Simulation summary

With DFT-r2SCAN, we obtain for an O atom (bonded to 3 Ga; 2.98 Å from the defect) at interstitial H (charge -1; as a hydroxyl; nearest metals Ga at 2.4 Å, Ga at 2.5 Å, Zn at 2.8 Å, Ga at 2.9 Å and Ga at 3.1 Å) in amorphous InGaZnO4 (remark: such values missed their lab check; a learned potential made the glass; metals trap two of the electrons, and in HSE06 such forms are almost never as stable as charge +1) a C_Q (e²qQ/h) of ¹⁷O of 4.74 MHz and a η$_Q$ of 0.56.